{"formula": "the gas-phase reaction BCl2(NiPr2) → BCl2(NHiPr) + propene", "xc": "PBE0-D3(BJ)", "magnitude of the transition state's imaginary frequency [cm-1]": 1702, "C-H distance in the transition state (breaking bond) [Å]": 1.261, "N-C distance in the transition state (breaking bond) [Å]": 2.293, "N-H distance in the transition state (forming bond) [Å]": 1.563}
{"formula": "gas-phase reaction SbH2(vinyl) → SbH + C2H4", "xc": "PBE0-D3(BJ)", "magnitude of the transition state's imaginary frequency [cm-1]": 808, "Sb-H distance in the transition state (breaking bond) [Å]": 1.830, "Sb-C distance in the transition state (breaking bond) [Å]": 2.221, "C-H distance in the transition state (forming bond) [Å]": 1.372}
{"formula": "gas-phase reaction ZrCl3(NiPr2) → ZrHCl3 + iPrN=CMe2", "xc": "PBE0-D3(BJ)", "magnitude of the transition state's imaginary frequency [cm-1]": 107, "C-H distance in the transition state (breaking bond) [Å]": 2.111, "Zr-N distance in the transition state (breaking bond) [Å]": 2.312, "Zr-H distance in the transition state (forming bond) [Å]": 1.875}
{"formula": "gas-phase reaction TiCl4 + HF → TiFCl3 + HCl", "xc": "PBE0-D3(BJ)", "magnitude of the transition state's imaginary frequency [cm-1]": 513, "F-H distance in the transition state (breaking bond) [Å]": 1.179, "Ti-Cl distance in the transition state (breaking bond) [Å]": 2.546, "Cl-H distance in the transition state (forming bond) [Å]": 1.507, "Ti-F distance in the transition state (forming bond) [Å]": 1.965}
{"formula": "gas-phase reaction SiCl3(NEt2) → SiCl3(NHEt) + C2H4", "xc": "PBE0-D3(BJ)", "magnitude of the transition state's imaginary frequency [cm-1]": 2086, "C-H distance in the transition state (breaking bond) [Å]": 1.401, "N-C distance in the transition state (breaking bond) [Å]": 2.004, "N-H distance in the transition state (forming bond) [Å]": 1.348}
{"formula": "gas-phase reaction Al(C2H5)2(acac) → AlH(C2H5)(acac) + C2H4", "case": "acac: acetylacetonate", "xc": "PBE0-D3(BJ)", "magnitude of the transition state's imaginary frequency [cm-1]": 632, "C-H distance in the transition state (breaking bond) [Å]": 1.595, "Al-C distance in the transition state (breaking bond) [Å]": 2.235, "Al-H distance in the transition state (forming bond) [Å]": 1.693}
{"formula": "gas-phase reaction SiH(NMe2)3 + NH3 → SiH(NH2)(NMe2)2 + HNMe2", "xc": "PBE0-D3(BJ)", "magnitude of the transition state's imaginary frequency [cm-1]": 1249, "N-H distance in the transition state (breaking bond) [Å]": 1.284, "Si-N distance in the transition state (breaking bond) [Å]": 1.928, "N-H distance in the transition state (forming bond) [Å]": 1.280, "Si-N distance in the transition state (forming bond) [Å]": 2.000}
{"formula": "gas-phase reaction AlH2(dmap) → AlH2(CH3N(CH2)CH3) + CH3CHO", "case": "dmap: 1-dimethylamino-2-propoxide", "xc": "PBE0-D3(BJ)", "magnitude of the transition state's imaginary frequency [cm-1]": 140, "C-C distance in the transition state (breaking bond) [Å]": 2.563, "Al-O distance in the transition state (breaking bond) [Å]": 2.043, "Al-C distance in the transition state (forming bond) [Å]": 2.039}
{"formula": "gas-phase reaction InCl2(NHEt) → InCl2(NH2) + C2H4", "xc": "ωB97M-V", "magnitude of the transition state's imaginary frequency [cm-1]": 1183, "C-H distance in the transition state (breaking bond) [Å]": 1.725, "N-C distance in the transition state (breaking bond) [Å]": 1.576, "N-H distance in the transition state (forming bond) [Å]": 1.149}
{"formula": "gas-phase reaction La(OEt)3 + NH3 → La(NH2)(OEt)2 + EtOH", "xc": "PBE0-D3(BJ)", "magnitude of the transition state's imaginary frequency [cm-1]": 153, "N-H distance in the transition state (breaking bond) [Å]": 1.533, "La-O distance in the transition state (breaking bond) [Å]": 2.523, "O-H distance in the transition state (forming bond) [Å]": 1.072, "La-N distance in the transition state (forming bond) [Å]": 2.453}
{"formula": "the gas-phase reaction SnCl3(OtBu) → SnCl3(OH) + Me2C=CH2", "xc": "PBE0-D3(BJ)", "magnitude of the transition state's imaginary frequency [cm-1]": 1139, "C-H distance in the transition state (breaking bond) [Å]": 1.231, "O-C distance in the transition state (breaking bond) [Å]": 2.244, "O-H distance in the transition state (forming bond) [Å]": 1.443}
{"formula": "the gas-phase reaction Ga(OtBu)3 → Ga(OH)(OtBu)2 + Me2C=CH2", "xc": "PBE0-D3(BJ)", "magnitude of the transition state's imaginary frequency [cm-1]": 1566, "C-H distance in the transition state (breaking bond) [Å]": 1.292, "O-C distance in the transition state (breaking bond) [Å]": 2.102, "O-H distance in the transition state (forming bond) [Å]": 1.344}
{"formula": "the gas-phase reaction SiH3(NiPr2) + HF → SiH2F(NiPr2) + H2", "xc": "PBE0-D3(BJ)", "magnitude of the transition state's imaginary frequency [cm-1]": 1030, "F-H distance in the transition state (breaking bond) [Å]": 1.212, "Si-H distance in the transition state (breaking bond) [Å]": 1.726, "H-H distance in the transition state (forming bond) [Å]": 0.957, "Si-F distance in the transition state (forming bond) [Å]": 2.019}
{"formula": "gas-phase reaction BEt3 + HF → BEt2F + C2H6", "xc": "PBE0-D3(BJ)", "magnitude of the transition state's imaginary frequency [cm-1]": 1070, "F-H distance in the transition state (breaking bond) [Å]": 1.149, "B-C distance in the transition state (breaking bond) [Å]": 1.750, "C-H distance in the transition state (forming bond) [Å]": 1.393, "B-F distance in the transition state (forming bond) [Å]": 1.721}
{"formula": "gas-phase reaction InMe3 + NH3 → InMe2(NH2) + CH4", "xc": "PBE0-D3(BJ)", "magnitude of the transition state's imaginary frequency [cm-1]": 1509, "N-H distance in the transition state (breaking bond) [Å]": 1.328, "In-C distance in the transition state (breaking bond) [Å]": 2.485, "C-H distance in the transition state (forming bond) [Å]": 1.419, "In-N distance in the transition state (forming bond) [Å]": 2.206}
{"formula": "gas-phase reaction PtO2 → Pt + O2", "xc": "PBE0-D3(BJ)", "magnitude of the transition state's imaginary frequency [cm-1]": 576, "Pt-O distance in the transition state (breaking bond) [Å]": 1.875, "O-O distance in the transition state (forming bond) [Å]": 1.884}